Computed values

oxygen interstitial in the subsurface region of Nb(110) (1.6 O atoms/nm², most stable site up to 2.15 Å deep) was studied in r²SCAN+rVV10 on rescaled rev-vdW-DF2 geometries (remark: the same calculation in rev-vdW-DF2 missed its lab check on pure metals), where its O incorporation energy referenced to gaseous H₂O minus H₂ (negative means exothermic) equals -1.37 eV and its energy referenced to oxygen adsorbed on the surface equals 1.34 eV. subsurface phosphorus occupying an interstitial position in Si-terminated CoSi₂(111) (2.0 P atoms/nm², most stable site up to 2.58 Å deep) was studied in RPBE on rescaled rev-vdW-DF2 geometries (remark: the same calculation in rev-vdW-DF2 missed its lab check on pure metals; the thin clean slab is slightly more stable with its upper planes slid; metastable, as a structure with a displaced host atom lies over 1 eV lower), where its incorporation energy of P with μ_P = E(PH₃) − 3/2 E(H₂) (gas-phase molecules, negative when exothermic) equals 2.84 eV and its energy referenced to phosphorus adsorbed on the surface equals 3.08 eV. subsurface interstitial H under the Si-terminated PtSi(011) surface (axes b < a < c, 1.3 H atoms/nm², most stable site up to 2.37 Å deep) was studied in BEEF-vdW on rescaled rev-vdW-DF2 geometries (remark: the same calculation in rev-vdW-DF2 missed its lab check on pure metals; a host atom moved far off its site), where its E_abs(H) vs. ½ H₂(g) (exothermic if < 0) equals 1.06 eV. interstitial fluorine just below the Al/Co-terminated (110) surface of CoAl (1.5 F atoms/nm², most stable site up to 2.15 Å deep) was studied in rev-vdW-DF2 (remark: this method missed its lab check on pure metals), where its F absorption energy relative to gas-phase HF − ½ H₂ (negative = exothermic) equals 2.99 eV and its energy referenced to fluorine adsorbed on the surface equals 3.90 eV. Within BEEF-vdW on rescaled rev-vdW-DF2 geometries, subsurface hydrogen occupying an interstitial position in Si-terminated TaSi₂(101̄2) (1.0 H atoms/nm², most stable site up to 2.15 Å deep) (remark: the same calculation in rev-vdW-DF2 missed its lab check on pure metals) is found to have an E_abs(H) vs. ½ H₂(g) (exothermic if < 0) of 0.70 eV and an energy referenced to hydrogen adsorbed on the surface of 0.92 eV. interstitial oxygen in the subsurface region of stepped Ru(101̄5) (1.0 O atoms/nm², most stable site 2.15 to 4.3 Å deep) was studied in r²SCAN+rVV10 on rescaled rev-vdW-DF2 geometries (remark: the same calculation in rev-vdW-DF2 missed its lab check on pure metals), where its O incorporation energy referenced to gaseous H₂O minus H₂ (negative means exothermic) equals 3.22 eV and its energy referenced to oxygen adsorbed on the surface equals 4.12 eV. Within BEEF-vdW on rescaled rev-vdW-DF2 geometries, subsurface O_i in TiSi₂(111) (C54 phase, Si termination) (axes a < b < c, 1.5 O atoms/nm², most stable site up to 2.15 Å deep) (remark: the same calculation in rev-vdW-DF2 missed its lab check on pure metals; the clean surface is partly reconstructed) is found to have an O incorporation energy referenced to gaseous H₂O minus H₂ (negative means exothermic) of 0.90 eV and an energy referenced to oxygen adsorbed on the surface of 1.97 eV. subsurface Cl interstitial at the Si-terminated (112) surface of tetragonal MoSi₂ (1.2 Cl atoms/nm², most stable site 2.15 to 4.3 Å deep) was studied in r²SCAN+rVV10 on rescaled rev-vdW-DF2 geometries (remark: the same calculation in rev-vdW-DF2 missed its lab check on pure metals; metastable, as a structure with a displaced host atom lies over 1 eV lower), where its Cl absorption energy relative to gas-phase HCl − ½ H₂ (negative = exothermic) equals 8.23 eV and its energy referenced to chlorine adsorbed on the surface equals 9.83 eV.